Sb2SeTe2 [R3m, rhombohedral], sheet, 1 layer thick; PBE+D3(BJ) (remark: doubtful); ionization potential: 4.88 eV
Si, phosphorus substitutional (P_Si), site fraction 1/54; DFT-PBEsol (remark: doubtful); substitution energy: 0.11 eV